Computed values

We ran r²SCAN on Cl at the Σ11 (332)[11̄0] symmetric tilt grain boundary of fcc Cu (substituting for Cu on the boundary plane, one solute atom per 1.20 nm²) (remark: this method missed its lab check) and found that its E_seg vs. substitutional solute in bulk Cu (E_seg < 0: segregation favored) is -0.81 eV.